Calculated properties

* rhombohedral SnGe2Si3N8 [R-3m, #166], neutral Sn-on-Si antisite defect, 28-atom supercell, elemental reference states: DFT-HSE06 (remark: doubtful: it includes the strain energy of another functional's geometry) formation energy 4.36 eV
* AcHgO6I [P312], neutral Ac interstitial, 27-atom cell: DFT-r2SCAN largest displacement of a host atom 0.931 Å
* tetragonal CoCeGeH [P4/nmm, #129], (101) facet, film 10.4 angstroms in thickness: DFT-PBEsol work function 4.08 eV
* tetragonal CuAuSn intermetallic [I4/mmm, #139], Li-on-Cu substitution, on 1 of 10 sublattice sites: DFT (LDA) (remark: doubtful: it includes the strain energy of another functional's geometry) energy of substitution -1.10 eV
* Fr4OCl2 [I4/mmm]: N12 (remark: doubtful) hole effective mass (harmonic mean over directions) 0.887 mₑ
* GdPdSb, (10-10) film, about 8 Å thick, with Pt for the outermost Pd: HSE03 calculated Eg 0.00 eV
* rhombohedral hafnium titanium chromium nitride HfTi2Cr2N5 [R3m, #160]: DFT-PBEsol density of states within about 0.4 eV of the Fermi energy 0.472 states/eV per atom, spin polarization near the Fermi level 24.27 %, maximum local spin moment 2.178 Bohr magnetons
* orthorhombic Ti3B3N [Cmcm, #63]: DFT-r2SCAN density of states within about 0.4 eV of the Fermi energy 0.309 states/eV per atom